| formula | space group | system | functional | remark | result |
|---|---|---|---|---|---|
| the aqueous conversion of [TiO(CH4N2O)(OH)2(H2O)2] (distorted octahedral, singlet, ligand bound by 1 carbonyl O) to [Ti(CH4N2O)(OH)4] (trigonal bipyramidal, singlet, ligand bound by 1 carbonyl O) | - | balanced by liquid water; ligand, in any protonation state: urea | r2SCAN-D4/SMD//B3LYP-D4 with no outer waters | not checked against measurements | standard Gibbs free energy change at 25 °C -14.5 kJ/mol |
| a-In–Ga–Zn–O with cation ratio In:Ga:Zn = 4:2:3 | - | O atom (bonded to 1 In, 1 Ga and 1 Zn at 1.83 to 2.18 Å), defect-free quenched configuration #3 | LAK on r2SCAN geometries | such values missed their lab check; a learned potential made the glass | ¹⁷O quadrupolar coupling constant C_Q 3.20 MHz |
| tetragonal HfSiO4 (hafnium silicate) | No. 141 | missing hafnium atom, charge -1, spin 1/2, about C1 symmetry, nucleus: O with 1 Si at 1.69 Å and 1 Hf at 2.36 Å, with the most spin | HSE | this charge is never the stable one | principal component of A(¹⁷O) with the smallest absolute value 87.8 MHz; ¹⁷O A-tensor eigenvalue of intermediate magnitude 91.1 MHz; principal component of A(¹⁷O) with the largest absolute value -301 MHz; core spin-polarisation contribution to A_iso(¹⁷O) 109 MHz |
| F-substituted anatase TiO2(101), with 2.6 O/nm² of the initially bare surface replaced by 2 F per O | - | reaction O(surface) + F2(g) → 2 F(surface) + 1/2 O2(g), 1.16 nm² slab cell | r2SCAN+rVV10 | not checked against measurements | cumulative average reaction energy up to this coverage, starting from zero -4.69 eV |
| H interstitial in amorphous In-Ga-O (In:Ga = 2:1) | - | defect charge -1, Ga–H bond of 1.54 Å, H to nearest O 2.46 Å | r²SCAN | a learned potential made the glass; this method's wavenumbers just missed their lab check | highest harmonic vibrational frequency of H 2038 1/cm; Bader charge on H -0.36 e |
| clean TiN(100) surface | - | reaction Ru(C6H6)(chd) → Ru(chd)* + C6H6* (and then C6H6 leaves to the gas; Ru(C6H6)(chd) = (benzene)(1,3-cyclohexadiene)ruthenium), at a gas pressure of 10 Pa, in a 1.16 nm² simulation cell | transition-state theory on rev-vdW-DF2//r2SCAN+rVV10 | this method missed its lab check on sticking probabilities; a higher saddle may lie on the way; the adsorbed molecule has a nearly broken bond | Arrhenius activation energy of the reaction from the adsorbed state at 250 °C 0.23 eV; lg(k/s⁻¹) for the reaction starting from the adsorbed state, 250 °C 11.4 |
| AlCl3 adsorbate on a fluorinated wz-ZnO(0001) slab with 5.6 bridging F per nm² | - | coverage 0.92 per nm², reacted: split into AlCl2 (on F and Zn) and Cl (on Zn), 1 Al-Cl bond opened | r2SCAN+rVV10 | not checked against measurements; the slab has an unscreened polarization field; counts from the monomer, though the vapour can be largely dimers; other products may be lower | ΔE_ads, reactive, from the gas phase (exothermic < 0) -4.18 eV |
| 4H-silicon carbide | - | copper atom occupying a carbon lattice site, 4H, C(k) site, q = +3, off-center Cu, no phonon-carrier scattering, orientational average | PBEsol (partly with r2SCAN force constants) + T-matrix and Boltzmann transport | the same calculation in r2SCAN missed its lab check on dopants that give free carriers; the defect's scattering is probably a little low; may not be converged in the phonon mesh; from a small supercell, whose images affect the defect strongly | phonon thermal conductivity at 300 K and a defect density of 1 × 10¹⁷ cm⁻³ 422 W/mK; lattice thermal conductivity κL (300 K, 1e18 defects/cm³) 400 W/mK; lattice thermal conductivity κl (300 K, 1e19 defects/cm³) 303 W/mK; κ_latt(300 K) at a defect concentration of 1×10²⁰ cm⁻³ 134 W/mK |
| Ti(OMe)4 adsorbed on bare Mo(110) | - | coverage 0.89 per nm², intact | r2SCAN+rVV10 | - | surface deformation energy 0.43 eV; adsorbate contribution to the deformation energy 2.96 eV; adsorbate-surface interaction energy E_int at the adsorbed geometry -6.81 eV; nonlocal dispersion contribution to the adsorption energy -0.97 eV |
| gaseous Mo(MeCp)(CO)2(NO) | - | name: dicarbonyl(methylcyclopentadienyl)(nitrosyl)molybdenum | ωB97X-D3(BJ) | - | E_ZPE 3.776 eV |
| aqueous reaction Si(CH3)3(OSi(OH)3) + H2SO4 → Si(CH3)3(OS(O)2(OH)) + Si(OH)4 | - | non-ionized species at 1 mol·L⁻¹ in pure water, solvent not modeled explicitly | DLPNO-CCSD(T)/CBS//B3LYP-D4 plus ωB97M-V/SMD solvation | checked against only a few measurements | reaction free energy at 25 °C -5.2 kJ/mol |
| (111)-oriented silicon with its outermost atoms capped 1:1 by CH3 | - | surface Si atom (bonded to 3 Si, and to O of the adsorbate; 2.7 Å below the adsorbate-free surface's top heavy atom) beside reacted H2O2 (split into H2O (with no bond to the surface) and O (on Si)), surface coverage 0.87 nm⁻² | r2SCAN on r2SCAN+rVV10 geometries | other products may be lower | ground-state Bader charge of Si 0.66 e; Bader atomic charge q(Si) in the core-hole final state, hole charge counted -0.39 e |
| a-HfO2 with an OH site density of 6.7 sites/nm² | - | reaction O-H* + SiMe3(NHSiMe3) → O-SiMe3* + SiMe3(NH2) (SiMe3(NHSiMe3) = hexamethyldisilazane), at a gas pressure of 10 Pa, in a 1.19 nm² simulation cell | transition-state theory on optB88-vdW//r2SCAN+rVV10 | r2SCAN+rVV10 missed its lab check on sticking probabilities; a lower path may exist; one patch of a glass that a learned potential made | log10 of the net rate per site in s⁻¹ at 150 °C, ignoring competing reactions -1.3; log10 of the net rate per site in s⁻¹ at 250 °C, ignoring competing reactions -1.7; log10 of the net rate per site in s⁻¹ at 350 °C, ignoring competing reactions -2.0; log10 of the net rate per site in s⁻¹ at 450 °C, ignoring competing reactions -2.2 |
| tetragonal rutile tin dioxide | - | iron atom occupying a tin lattice site, orientation-averaged, defect charge +1, spin moment 3 μB, neglecting scattering by free electrons and holes | PBEsol (partly with r2SCAN force constants) + T-matrix and Boltzmann transport | the same calculation in r2SCAN missed its lab check on dopants that give free carriers; the defect's scattering is probably a little low; leaves out scattering by the defect's spin or reorientation; the change in the bonds probably reaches beyond the atoms calculated; sensitive to a small gap between the defect's levels | phonon thermal conductivity at 300 K and a defect density of 1 × 10¹⁷ cm⁻³ 38.4 W/mK; lattice thermal conductivity κL (300 K, 1e18 defects/cm³) 38.3 W/mK; lattice thermal conductivity κl (300 K, 1e19 defects/cm³) 37.3 W/mK; κ_latt(300 K) at a defect concentration of 1×10²⁰ cm⁻³ 30.6 W/mK; phonon thermal conductivity at 300 K and a defect density of 1 × 10²¹ cm⁻³ 16.4 W/mK |
| the reaction Al(CH3)2ClF* → Al(CH3)2Cl* + F* on Al-terminated Al3Ta(110) | - | - | harmonic transition-state theory on r2SCAN+rVV10//rev-vdW-DF2 | the same calculation in rev-vdW-DF2 missed its lab check on barriers; the barrier may be too low, as DFT didn't follow the whole path | log₁₀ of the forward rate constant kf (s⁻¹) at 200 °C 0.4; log₁₀ of the forward rate constant kf (s⁻¹) at 300 °C 2.5; log₁₀ of the forward rate constant kf (s⁻¹) at 400 °C 4.0; log10 of the reverse rate coefficient in s⁻¹ per surface site at 300 °C, for unit coverages of the reacting species 4.8 |
| CH2CHC(O)CHCCHC adsorbed on Ni(111) | - | - | RPBE//rev-vdW-DF2 | the same calculation in rev-vdW-DF2 missed its lab check | formation energy w.r.t. CH4(g) + H2O(g) + H2(g) 10.89 eV |
| gas-phase oxidative addition Ir(MeCp) + CH3OH → IrH(CH3O)(MeCp) | - | - | PW6B95-D3(BJ)//ωB97X-D3(BJ) | the same calculation in ωB97M-V missed its lab check on transition metals' reaction enthalpies; strong spin-orbit coupling is left out | ΔrH(298 K) -270.2 kJ/mol |
| Au cluster with 3 atoms on Ir(111) | - | lowest-lying isomer found, unreacted with the support | r2SCAN+rVV10 | this method missed its lab check | cluster binding energy per atom vs. separated adatoms on the surface (positive = bound) 0.14 eV; dissociation energy for loss of one atom as an isolated adatom 0.25 eV; energy per atom relative to the bulk metal 0.23 eV; cohesive energy per atom of the adsorbed cluster, including its bonding to the surface, vs. free atoms (positive = bound) 3.59 eV |
| a-In–Ga–Zn–O with cation ratio In:Ga:Zn = 1:3:2 | - | hydroxyl's O at interstitial H (charge +1) | r2SCAN ΔSCF | a learned potential made the glass; without the cell's charged background, about 0.2 eV higher per unit of positive charge | mean shift in O 1s core-electron binding energy (ΔCEBE) across 21 sites, measured from the oxygen average in the defect-free film 1.50 eV; Eb(O 1s, lowest of 21 sites) − Eb(O 1s, defect-free film mean) 0.85 eV; maximum ΔEB(O 1s) over 21 sites, referenced to the mean for O in the defect-free film 2.30 eV; O 1s core-level shift (CLS) from the mean O 1s binding energy of the defect-free film, averaged over the 4 sites with 1 In and 1 Ga nearest neighbours 1.40 eV; ΔEB(O 1s) relative to the O average in the defect-free film (mean of the 3 sites coordinated to 1 In, 1 Ga and 1 Zn) 1.77 eV; O 1s core-level shift (CLS) from the mean O 1s binding energy of the defect-free film, averaged over the 3 sites with 1 In and 2 Zn nearest neighbours 1.27 eV |
| the aqueous cleavage of the Si-N bond of Si(NHSiH3)(NH2)2-NHSiH3 (a cluster model of silicon nitride) by HF | - | 3 further explicit waters, etchant at 1 mol/L, an alternative to the lowest path found, associative path | r2SCAN-D4/SMD//B3LYP-D4 | this method missed its lab check; ωB97M-V's Si-N barriers are far below those from measured etch rates | Gibbs free energy of activation ΔG‡ at 25 °C for the greatest climb from the reactants or any previously reached minimum 58.1 kJ/mol |
| peroxo species hosting self-trapped holes (charge state +2) in amorphous In-Ga-Zn-O (cation composition 4:1:1) | - | on atoms no more than a few Å from an O site at the VB top that originally had Zn–O bonds of 1.92 and 1.92 Å and one In–O bond of 2.04 Å | HSE | a learned potential made the glass; not checked against measurements, and a related check on crystals missed; a single hole may be bound too weakly; one site in one model; includes a lasting rearrangement of the glass | correlation energy U including structural relaxation -0.82 eV |
| gaseous Al(NCO)2 | - | name: bis(isocyanato)aluminium | ωB97M-V//ωB97X-D3(BJ) | - | Al 3s AO contribution to the ionized MO (vertical ionization) 49 %; Al 3p AO contribution to the ionized MO (vertical ionization) 24 %; N 2p AO contribution to the ionized MO (vertical ionization) 10 %; O 2p AO contribution to the ionized MO (vertical ionization) 5 %; N 2s AO contribution to the ionized MO (vertical ionization) 4 %; ionized-orbital character not attributable to occupied free-atom shells (vertical ionization) 5 % |
| perovskite CaTiO3 | - | (111) film at +2% biaxial strain, space group Pc, pseudocubic axes a ≤ b ≤ c | LDA | not checked against measurements | unit-cell dimension a 3.789 Å; b 3.789 Å; c lattice parameter 3.808 Å; V/f.u. 54.60 Å3; average cation–anion–cation bond angle between linked octahedra 153.4 °; largest cell-angle deviation Δθ_max from 90° 1.6 ° |
| one V atom on free-standing pristine monolayer 1H-NbS2 | - | where it lands, in a periodic sheet of 48 atoms | rev-vdW-DF2 | - | work function on the side with the atom 5.60 eV |